Calculations on an H atom (neighbours Ga at 1.62 Å (which has 3 O), Zn at 1.92 Å (4 O); nearest O at 2.48 and 2.65 Å) at an O vacancy holding two H (charge +2; as one H on metal and a hydroxyl; the missing O was bonded to 2 In, 1 Ga and 1 Zn; nearest metals Zn at 2.0 Å, Ga at 2.1 Å, In at 2.6 Å, In at 2.7 Å and Ga at 3.3 Å) in low-density a-InGaZnO4 model with ρ = 4.75 g·cm⁻³ with DFT-r2SCAN (remark: such values missed their lab check, which had only other elements; a learned potential made the glass) yield a quadrupolar coupling C_Q(²H) of 0.071 MHz and a quadrupole asymmetry parameter η of 0.18.
With ωB97M-V//ωB97X-D3(BJ), we obtain for the gas-phase dissociation BBr3(py)⁺ → BBr3 + pyridine⁺ (py: pyridine) (remark: not checked against measurements) a dissociation energy (T = 0 K) of 1.68 eV.
With RPBE + Boltzmann transport with electron-phonon scattering, we obtain for cubic LiMgPdSn in #216 (remark: the same calculation in r2SCAN missed its lab check) a phonon contribution to the electrical resistivity at 295 K of 9.74 μΩ·cm and an electron mean free path λ at 295 K, from the ρλ product and the phonon-limited resistivity of 12.7 nm.
Calculations on the reaction SiH3(NiPr2) → SiH3* + NiPr2* (SiH3(NiPr2) = (diisopropylamino)silane) on clean ruthenium (0001) surface (1.01 nm² supercell) with rev-vdW-DF2//r2SCAN+rVV10 (remark: r2SCAN+rVV10 missed its lab check on barriers) yield an ETS − E(separated reactants) of -2.39 eV.
Calculations on the reaction B2H6 → B2H6* (in which its B-H bond parts) on amorphous Si3N4 film surface with NH2 and NH site densities of 4.3 and 4.3 nm⁻², respectively (1.16 nm² supercell) with ωB97M-V//r2SCAN+rVV10 with a CCSD(T) cluster correction (remark: not checked against measurements; its edge-sharing tetrahedra may be unusually reactive; one patch of a glass that a learned potential made; other bonds change too; the slab has a lower form) yield a reaction energy before product desorption, relative to the separated reactants of -0.97 eV.
Calculations on gaseous Al(N(CH3)2)2F (10 Pa in 100 Pa N2) with unimolecular rate theory on PBE0-D3(BJ) (remark: the same calculation in ωB97M-V missed its lab check on main-group rates) yield a decadic logarithm of the overall unimolecular decomposition rate by single-step reactions, in s⁻¹, at 100 °C of -10.2, a decadic logarithm of the overall unimolecular decomposition rate by single-step reactions, in s⁻¹, at 200 °C of -5.2, a decadic logarithm of the overall unimolecular decomposition rate by single-step reactions, in s⁻¹, at 300 °C of -1.9, a decadic logarithm of the overall unimolecular decomposition rate by single-step reactions, in s⁻¹, at 400 °C of 0.4 and a temperature at which the overall one-step unimolecular dissociation rate reaches 0.01 s⁻¹ of 295 °C.
Calculations on rock salt Al0.75Sc0.25N with Gd on 8.33% of the cation sites (stress-free, one quasi-random Al32Sc12Gd4N48 cell) with DFT-r2SCAN (remark: not checked against measurements) yield an a-axis lattice parameter of 4.282 Å.
Calculations on an O vacancy in amorphous In-Ga-Zn oxide (In:Ga:Zn = 1:3:2) (mean over 3 sites with 1 In + 1 Ga + 2 Zn around the O site) with DFT-HSE06 (remark: a learned potential made the glass; not checked against measurements) yield a minimum activation energy for a single vacancy jump, charge state +2 of 0.56 eV.
With DFT-r2SCAN, we obtain for a Li interstitial defect next to an O interstitial defect (Li_i–O_i) in diamond cubic elemental silicon (charge +1, Cs symmetry, atom: the defect's O, with 2 Si and 1 Li as neighbours) an Einstein frequency along the stiffest axis (all other atoms fixed) of 940 cm^-1, a ν̃_E (intermediate-stiffness axis, all other atoms fixed) of 346 cm^-1 and an Einstein-oscillator wavenumber ν̃_E for one atom vibrating along its axis of smallest force constant in an otherwise rigid lattice of 163 cm^-1.
Calculations on [TiF5(H2O)]2- in aqueous media (octahedral, S = 1/2) with ωB97M-V/SMD//B3LYP-D4 with no outer waters yield an IAO net charge q(Ti) of 1.44 e, a mean q_IAO per F ligand of -0.71 e, a net charge on the water ligand from IAO population analysis of 0.11 e, a maximum hydrogen IAO charge of 0.424 e and an electron spin population at the titanium centre of 0.94.
With PBE0-D3(BJ)/SMD//B3LYP-D4, we obtain for hydrolytic Si–O scission aided by HF(aq) in the Si(OSiH3)2(CH3)-OSiH3 cluster representing a low-k SiCOH dielectric (3 additional explicit H₂O, etchant at 1 mol L⁻¹, alternative pathway (associative) rather than the lowest found) (remark: this method missed its lab check) a Gibbs free energy of activation ΔG‡ at 25 °C for the greatest climb from the reactants or any previously reached minimum of 105.2 kJ/mol.
With scalar-relativistic r2SCAN, we obtain for an isolated pair of neutral Ar and Nb atoms (lowest electronic state found) an energy difference ΔE between the second-lowest and lowest electronic configurations found at a separation of 2.2 Å of 0.90 eV, an energy difference ΔE between the second-lowest and lowest electronic configurations found at a separation of 2.4 Å of 0.70 eV, an energy difference ΔE between the second-lowest and lowest electronic configurations found at a separation of 2.6 Å of 0.49 eV and an energy difference ΔE between the second-lowest and lowest electronic configurations found at a separation of 2.8 Å of 0.33 eV.
Calculations on Si-site B next to an O monovacancy (B_Si–V_O) in alpha-quartz silicon(IV) oxide in #154 (net magnetization 1 μB (q = 0), 0 μB (q = -1)) with DFT-r2SCAN (remark: the pair isn't bound at some charges; this method missed its lab check) yield a charge-state transition level (0/−) referenced to the VBM of 4.47 eV and a charge-state transition level (0/−) under the CBM of 2.14 eV.
Calculations on a freestanding polar orthorhombic (Pmn2_1) HfO2 (110) slab with 5 cation layers (indices based on a 3.4 × 5.1 × 3.8 Å unit cell, F substituted for 2 O per 47 Å² on each face, 2 F per O removed) with r2SCAN+rVV10 (remark: the same calculation in HSE06 missed its lab check; the k-mesh can miss a band edge) yield an ionisation potential from the bulk valence band maximum averaged over the two faces of 8.66 eV.
With scalar-relativistic CCSD(T), we obtain for the Cu–La pair (neutral atoms, isolated) (head-on approach along the lowest potential curve found, at the stated c.m. energy) (remark: not checked against measurements) a distance of closest approach r0 at E = 100 eV of 1.091 Å, a distance of closest approach r0 at E = 300 eV of 0.871 Å, a distance of closest approach r0 at E = 1000 eV of 0.643 Å and a distance of closest approach r0 at E = 3000 eV of 0.4593 Å.
With optB88-vdW//rev-vdW-DF2, we obtain for the reaction CHC(O)CH2O* + O* → CHC(O)CHO* + OH* on the Cu(111) surface (remark: the same calculation in rev-vdW-DF2 missed its lab check) an activation barrier with respect to the separately adsorbed reactants of 1.21 eV.